Calculations on monoclinic W₂MoSi₆ (C2/m) ((010)-plane biaxial strain: -1%) with PBEsol yield a mean density of states in a window of roughly ±0.2 eV centred on EF of 0.083 states/eV per atom, an E(ε) − E(0) of 4.610 meV per atom and a direction-averaged in-plane stress σip (positive for tension) of -5.508 GPa.